1. 3C-SiC, C-site Ta, q = +1, Ta relaxed off-site, no electron–phonon scattering, defect density 1e20 cm⁻³: HSE06 (partly with r²SCAN force constants) + T-matrix and Boltzmann transport (remark: the same calculation in r2SCAN missed its lab check on dopants that give free carriers; the defect's scattering is probably a little low; may not be converged in the phonon mesh; from a small supercell, whose images affect the defect strongly) reduction of the lattice thermal conductivity at 300 K 76 %, added thermal resistivity at 300 K 5.9 m K/kW